{"formula": "In2Si2O7", "sg": "Fd-3m", "case": "Se substituting for In, 1 in 8", "xc": "HSE06", "a [Å]": 9.447, "average distance from the impurity site to the 2 nearest atoms [Å]": 1.890, "relative change in volume per atom [%]": 1.077}
{"formula": "4H hexagonal silver", "case": "substitutional chromium dopant (site 2 of 2), 1 in 36", "xc": "r2SCAN", "a [Å]": 2.909, "cell length c [Å]": 9.446, "average distance from the impurity site to the 12 nearest atoms [Å]": 2.896, "relative change in volume per atom [%]": -0.090}